DFT (PBEsol) gives a two-dimensional structure of vanadium disulfide (VS2) a WF of 5.50 eV.
vdW-DF-cx predicts that InGaS2 in P-6m2 has an average volume per atom of 23.9 Å³ per atom.